Computed values

NaAgSn2Cl6 (R3) | r2SCAN+rVV10 | electron occupation of the 4d subshell per silver atom: 9.9 | occupied Ag 4d band centre relative to the VBM: -1.49 eV | electron occupation of the 5s subshell per tin atom: 1.9 | occupied Sn 5s band centre relative to the VBM: -4.41 eV | electron occupation of the 5p subshell per tin atom: 1.4 | electron occupation of the 3p subshell per chlorine atom: 5.5
CaGe3Se4 (Pm) | r2SCAN | electron occupation of the 4s subshell per germanium atom: 1.9 | occupied Ge 4s band centre relative to the VBM: -7.26 eV | electron occupation of the 4p subshell per germanium atom: 2.0 | electron occupation of the 4p subshell per selenium atom: 4.6 | occupied Se 4p band centre relative to the VBM: -3.24 eV
Cu4AuAl (C2/m) | r2SCAN | electron occupation of the 3d subshell per copper atom: 9.8 | occupied Cu 3d band center relative to the Fermi level: -3.19 eV | electron occupation of the 5d subshell per gold atom: 9.7 | occupied Au 5d band center relative to the Fermi level: -5.52 eV | electron occupation of the 3p subshell per aluminum atom: 2.8 | occupied Al 3p band center relative to the Fermi level: -4.25 eV
Ba2ScHO3 (I4mm) | r2SCAN | electron occupation of the 5p subshell per barium atom: 5.9 | occupied Ba 5p band centre relative to the VBM: -10.85 eV | electron occupation of the 3d subshell per scandium atom: 1.4 | occupied Sc 3d band centre relative to the VBM: -1.77 eV | electron occupation of the 2p subshell per oxygen atom: 5.2 | occupied O 2p band centre relative to the VBM: -1.28 eV
KPbScCl6 (P-31c) | r2SCAN+rVV10 | electron occupation of the 3p subshell per chlorine atom: 5.5 | occupied Cl 3p band centre relative to the VBM: -1.65 eV
Hf5In3B (P63/mcm) | r2SCAN | electron occupation of the 5d subshell per hafnium atom: 3.0 | occupied Hf 5d band center relative to the Fermi level: -1.88 eV | electron occupation of the 5s subshell per indium atom: 1.1 | occupied In 5s band center relative to the Fermi level: -5.99 eV | electron occupation of the 5p subshell per indium atom: 2.4 | occupied In 5p band center relative to the Fermi level: -2.28 eV
Be3(PO4)2 (C2/c) | r2SCAN | electron occupation of the 3p subshell per phosphorus atom: 1.1 | occupied P 3p band centre relative to the VBM: -5.31 eV | electron occupation of the 2p subshell per oxygen atom: 5.0 | occupied O 2p band centre relative to the VBM: -2.96 eV
Sc3Hf (Imm2) | r2SCAN | electron occupation of the 3d subshell per scandium atom: 1.8 | occupied Sc 3d band center relative to the Fermi level: -0.96 eV | electron occupation of the 5d subshell per hafnium atom: 3.2 | occupied Hf 5d band center relative to the Fermi level: -1.06 eV
AuSeCl7 (P21/c) | r2SCAN+rVV10 | electron occupation of the 5d subshell per gold atom: 9.0 | occupied Au 5d band centre relative to the VBM: -3.71 eV | electron occupation of the 4p subshell per selenium atom: 3.0 | electron occupation of the 3p subshell per chlorine atom: 5.3 | occupied Cl 3p band centre relative to the VBM: -2.01 eV
La2Rh3Al9 (Cmcm) | r2SCAN | electron occupation of the 3p subshell per aluminum atom: 2.1 | occupied Al 3p band center relative to the Fermi level: -3.27 eV
C14H15ClO2S (P-1) | r2SCAN+rVV10 | electron occupation of the 2p subshell per carbon atom: 2.8 | occupied C 2p band centre relative to the VBM: -4.87 eV | electron occupation of the 1s subshell per hydrogen atom: 0.7 | occupied H 1s band centre relative to the VBM: -5.26 eV | electron occupation of the 2p subshell per oxygen atom: 4.5 | occupied O 2p band centre relative to the VBM: -3.99 eV
Ba8EuB6N12 (Pm-3m) | r2SCAN | electron occupation of the 2p subshell per boron atom: 1.5 | occupied B 2p band centre relative to the VBM: -4.91 eV | electron occupation of the 2p subshell per nitrogen atom: 4.3 | occupied N 2p band centre relative to the VBM: -4.13 eV
HfTi4Rh (C2/m) | r2SCAN | electron occupation of the 5d subshell per hafnium atom: 3.2 | occupied Hf 5d band center relative to the Fermi level: -1.95 eV | electron occupation of the 3d subshell per titanium atom: 2.9 | occupied Ti 3d band center relative to the Fermi level: -1.45 eV | electron occupation of the 4d subshell per rhodium atom: 8.3 | occupied Rh 4d band center relative to the Fermi level: -3.53 eV
Y3Ni2PdAl3 (P-62m) | r2SCAN | electron occupation of the 4d subshell per yttrium atom: 2.2 | occupied Y 4d band center relative to the Fermi level: -2.13 eV | electron occupation of the 3d subshell per nickel atom: 8.9 | occupied Ni 3d band center relative to the Fermi level: -1.84 eV | electron occupation of the 4d subshell per palladium atom: 9.3 | occupied Pd 4d band center relative to the Fermi level: -3.93 eV
HoMn2 (P63/mmc) | r2SCAN | electron occupation of the 5d subshell per holmium atom: 2.4 | occupied Ho 5d band center relative to the Fermi level: -1.69 eV | electron occupation of the 3d subshell per manganese atom: 5.5 | occupied Mn 3d band center relative to the Fermi level: -3.24 eV
Cs2CePuSe4 (P2/m) | r2SCAN+rVV10 | electron occupation of the 5f subshell per plutonium atom: 5.3 | occupied Pu 5f band centre relative to the VBM: -1.10 eV | electron occupation of the 4p subshell per selenium atom: 4.8 | occupied Se 4p band centre relative to the VBM: -2.66 eV